Q: What does r2SCAN+rVV10 give for ZnZr6N4 in #63?
A: The elongation of the equilibrium morphology is 1.08, the flatness of the Wulff polyhedron is 1.044, the area fraction of the dominant facet family in the Wulff shape is 39 %, the ⟨γ⟩_Wulff is 2.13 J/m^2, the energy of formation for a particle 5 nanometres in size is -1.319 eV/atom and the Wulff crystal sphericity is 0.91.

Task: estimate the r2SCAN+rVV10 result for Li3BaMg in #63.
Answer: elongation of the equilibrium morphology 1.01, flatness of the Wulff polyhedron 1.002, area fraction of the dominant facet family in the Wulff shape 19 %, ⟨γ⟩_Wulff 0.51 J/m^2, energy of formation for a particle 5 nanometres in size 0.118 eV/atom and Wulff crystal sphericity 0.96

Q: What does r²SCAN give for CaFe4B4 in #86?
A: The elongation of the equilibrium morphology is 1.41, the flatness of the Wulff polyhedron is 1, the area fraction of the dominant facet family in the Wulff shape is 21 %, the ⟨γ⟩_Wulff is 2.28 J/m^2, the energy of formation for a particle 5 nanometres in size is -0.064 eV/atom and the Wulff crystal sphericity is 0.95.

Task: estimate the r2SCAN+rVV10 result for MgCdZn2Se4 in #121.
Answer: elongation of the equilibrium morphology 1, flatness of the Wulff polyhedron 1.02, area fraction of the dominant facet family in the Wulff shape 64 %, ⟨γ⟩_Wulff 0.55 J/m^2, energy of formation for a particle 5 nanometres in size -0.831 eV/atom and Wulff crystal sphericity 0.911

Q: What does r²SCAN give for RuIr2 in #164?
A: The elongation of the equilibrium morphology is 1, the flatness of the Wulff polyhedron is 1.155, the ⟨γ⟩_Wulff is 2.61 J/m^2 and the energy of formation for a particle 5 nanometres in size is 0.282 eV/atom.

Task: estimate the r²SCAN result for K2Mn2C12O12·2H2O in P21/c.
Answer: elongation of the equilibrium morphology 1.43, flatness of the Wulff polyhedron 1.258, area fraction of the dominant facet family in the Wulff shape 35 %, ⟨γ⟩_Wulff 0.37 J/m^2, energy of formation for a particle 5 nanometres in size -1.080 eV/atom and Wulff crystal sphericity 0.86

Task: estimate the r²SCAN result for V5Ru in #65.
Answer: elongation of the equilibrium morphology 1, flatness of the Wulff polyhedron 1.01, ⟨γ⟩_Wulff 2.90 J/m^2, energy of formation for a particle 5 nanometres in size 0.042 eV/atom and Wulff crystal sphericity 0.97

Task: estimate the r2SCAN+rVV10 result for TaMn3 in #156.
Answer: elongation of the equilibrium morphology 1.05, flatness of the Wulff polyhedron 1, area fraction of the dominant facet family in the Wulff shape 42 %, ⟨γ⟩_Wulff 2.67 J/m^2, energy of formation for a particle 5 nanometres in size 0.221 eV/atom and Wulff crystal sphericity 0.97

Task: estimate the r2SCAN+rVV10 result for Sc4AsTe3 in #65.
Answer: elongation of the equilibrium morphology 1.07, flatness of the Wulff polyhedron 1.02, area fraction of the dominant facet family in the Wulff shape 68 %, ⟨γ⟩_Wulff 0.60 J/m^2 and energy of formation for a particle 5 nanometres in size -1.282 eV/atom

Task: estimate the r²SCAN result for FeCoP in #62.
Answer: elongation of the equilibrium morphology 1, flatness of the Wulff polyhedron 1.04, area fraction of the dominant facet family in the Wulff shape 50 %, ⟨γ⟩_Wulff 1.73 J/m^2, energy of formation for a particle 5 nanometres in size -0.283 eV/atom and Wulff crystal sphericity 0.94

Task: estimate the r²SCAN result for LaNi4Rh in Cmmm.
Answer: elongation of the equilibrium morphology 1.08, flatness of the Wulff polyhedron 1.03, area fraction of the dominant facet family in the Wulff shape 23 %, ⟨γ⟩_Wulff 1.849 J/m^2, energy of formation for a particle 5 nanometres in size -0.084 eV/atom and Wulff crystal sphericity 0.97

Task: estimate the r²SCAN result for Ta3NbC4 in #65.
Answer: elongation of the equilibrium morphology 1, flatness of the Wulff polyhedron 1.04, ⟨γ⟩_Wulff 1.649 J/m^2, energy of formation for a particle 5 nanometres in size -0.507 eV/atom and Wulff crystal sphericity 0.81

Q: What does r2SCAN+rVV10 give for K2Nb3Se6 in Amm2 (remark: with most of the surface rearranged)?
A: The elongation of the equilibrium morphology is 1.08, the flatness of the Wulff polyhedron is 1.73, the area fraction of the dominant facet family in the Wulff shape is 34 %, the ⟨γ⟩_Wulff is 0.69 J/m^2, the energy of formation for a particle 5 nanometres in size is -1.072 eV/atom and the Wulff crystal sphericity is 0.89.

Q: What does r²SCAN give for TiGaSi in Cmcm (remark: with most of the surface rearranged)?
A: The elongation of the equilibrium morphology is 1.13, the flatness of the Wulff polyhedron is 1.129, the ⟨γ⟩_Wulff is 1.51 J/m^2, the energy of formation for a particle 5 nanometres in size is -0.330 eV/atom and the Wulff crystal sphericity is 0.94.

Q: What does r²SCAN give for V5Ge2B in #140?
A: The elongation of the equilibrium morphology is 1, the flatness of the Wulff polyhedron is 1.05, the ⟨γ⟩_Wulff is 2.25 J/m^2, the energy of formation for a particle 5 nanometres in size is -0.284 eV/atom, the Wulff crystal sphericity is 0.96 and the {001} Wulff area fraction is 9.5 %.

Task: estimate the r2SCAN+rVV10 result for Sr6Sn2O in #14.
Answer: elongation of the equilibrium morphology 1, flatness of the Wulff polyhedron 1.03, area fraction of the dominant facet family in the Wulff shape 32 %, ⟨γ⟩_Wulff 0.61 J/m^2, energy of formation for a particle 5 nanometres in size -0.997 eV/atom and Wulff crystal sphericity 0.909